| Crystal | Symmetry | System | Method | Theoretical band-gap energy [eV] |
|---|---|---|---|---|
| Ruddlesden-Popper Sr2ZrO4 | I4/mmm | +0.8% biaxial strain in the (001) plane | DFT-r2SCAN | 3.7 |